Simulation summary

Crystal	Space group	Functional	Remark	Ratio of κph along the most conductive direction to that along the least conductive (600 K, Boltzmann equation, r²SCAN+U)	r2SCAN+U BTE phonon thermal conductivity κph in the direction of poorest heat conduction at 600 K [W/m·K]	Average lattice thermal conductivity at 600 K (r2SCAN+U) [W/m·K]
AlCrMgO4	Imma, orthorhombic	Boltzmann equation in r2SCAN+U	without scattering by spins	1.11	16.27	17.46